an adlayer of tmm on Ru(10-11), 0.93 nm² cell, tmm: trimethylenemethane
functional: optB88-vdW//rev-vdW-DF2
average formation energy per adsorbed species at 1.1 per square nanometre, relative to CH4 and H2 in the gas phase: 2.12 eV
average formation energy per adsorbed species at 2.2 per square nanometre, relative to CH4 and H2 in the gas phase: 2.32 eV
average formation energy per adsorbed species at 3.2 per square nanometre, relative to CH4 and H2 in the gas phase: 2.39 eV
average formation energy per adsorbed species at 4.3 per square nanometre, relative to CH4 and H2 in the gas phase: 2.94 eV